* SrSF in C2/m, monoclinic: DFT (PBEsol) static dielectric constant κ 9.7
* Sr4TiSnO8 in C2/m: r2SCAN meta-GGA static dielectric constant κ 24.6
* Zn3InGaO6 in R3m: DFT (PBEsol) (remark: doubtful) static dielectric constant κ 11.2
* Rb2PdAsP in P2_1/m, monoclinic: DFT (PBEsol) (remark: doubtful) static dielectric constant κ 12.4